Computed values

W substituting for Al at the (211) twin boundary in θ-CuAl2 (one solute atom per 0.74 nm²) was studied in RPBE (remark: not checked against measurements), where its segregation energy from a substitutional site in bulk CuAl2 (negative if bound) (most stable site) equals -0.76 eV.
The band of the O-H stretch of hydrogen-bonded OH bonded to two Hf (the higher in wavenumber of 2 such; one mode per cell) at the reacting site after the step O-HfCl3* + H2O → O-HfCl2(OH)* + HCl (earlier: HfCl4 binds at O-H and loses Cl as HCl) on amorphous HfO₂ surface with 6.7 OH groups per nm² (1.2 nm² cell) was studied in rev-vdW-DF2 (remark: one small patch, and a learned potential made the glass; the product may have lower forms), where its mean length of the stretching bonds equals 0.988 Å.